| Compound | Space group | measured | Method | Result |
|---|---|---|---|---|
| Cs2Ba3Sn12 | P-31m | - | DFT-r2SCAN | theoretical density 4.99 g/cm^3; energy above the convex hull of competing phases 94 meV per atom; cohesion energy 3.14 eV atom⁻¹; total density of states (TDOS) at EF 0.58 per eV per atom |
| Co2Al2Si | P-4c2 | - | DFT-PBE | theoretical density 5.20 g/cm^3; energy above the convex hull of competing phases 129 meV per atom; cohesion energy 4.71 eV atom⁻¹; total density of states (TDOS) at EF 0.30 per eV per atom |
| Sr6Lu17AgO32 | Pm | - | DFT-HSE06 | atomic volume 13.8 Å³ per atom |
| thallous chloride | P63/mmc | TlCl (Pm-3m): band gap = 3.22 eV (indirect) | DFT-r2SCAN | computed energy band gap 2.59 eV |
| TaVW2 | F-43m | - | DFT-r2SCAN | formation enthalpy -0.07 eV atom⁻¹ |
| NiAlCrO4 | Imma | - | r2SCAN+U | computed minimum vertical gap between the valence and conduction bands 2.99 eV |
| BeFe2(TeO3)4 | I-42d | - | a learned potential, quasi-harmonic to first order, on a structure that the potential relaxed and DFT didn't | MLIP-predicted c-axis CTE at 300 K 8.5 ppm/K |
| CsMn2Be2As3 | P4mm | - | DFT-HSE06 | bandgap calculated with the HSE06 hybrid functional 0.95 eV |
| KBaFeH7 | P-421m | - | DFT-r2SCAN | total magnetic moment per atom 0.00 Bohr magnetons per atom |
| Ba2TiSnO6 | Fm-3m | - | r2SCANh | computed energy band gap 4.36 eV |
| Tl3ScCl6 | P21/c | - | r2SCAN+rVV10 | theoretical density 4.99 g/cm^3; cohesion energy 3.67 eV atom⁻¹ |
| LiFeF4 | Pbcn | - | r2SCAN+U | formation enthalpy -2.83 eV atom⁻¹ |
| CsNaPtSb2 | Cmcm | - | r2SCAN+rVV10 | formation enthalpy -0.55 eV atom⁻¹ |
| Li6OF4 | R-3m | - | r2SCAN+rVV10 | computed energy band gap 5.52 eV |
| LiFeSiO4 | Pc | - | r2SCAN+U | atomic volume 12.1 Å³ per atom |
| tetragonal Ruddlesden-Popper Sr3Hf2O7 | I4/mmm | - | PBE0 | computed minimum vertical gap between the valence and conduction bands 6.23 eV; theoretical density 6.89 g/cm^3; energy above the convex hull of competing phases 28 meV per atom |